Q: What does r²SCAN + spin-orbit coupling give for holes in LiSrSb (Pnma) (remark: The undoped crystal's own electrons and holes change the coefficient by 10 μV/K or more up to 10¹⁸ per cm³ at 900 K, and the second set's often at heavier doping and lower temperature too. Those values hang on the gap, and on giving electrons and holes the same relaxation time. r2SCAN usually makes a gap too narrow. HSE06 gives these bands a gap of 1.01 eV)?
A: The thermopower S with 1e+18 carriers/cm³ at 600 K is 468 μV/K, the thermopower S with 1e+19 carriers/cm³ at 600 K is 279 μV/K and the thermopower S with 1e+20 carriers/cm³ at 600 K is 129 μV/K.

Task: estimate the r2SCAN meta-GGA result for La3InO6 (Cmc21) (remark: signs depend on the cell's orientation).
Answer: Pockels tensor component r33 (electronic part) 0.49 pm/V, Pockels tensor component r51 (electronic part) -0.24 pm/V, Pockels tensor component r13 (electronic part) -0.25 pm/V, Pockels tensor component r42 (electronic part) -0.03 pm/V and Pockels tensor component r23 (electronic part) -0.03 pm/V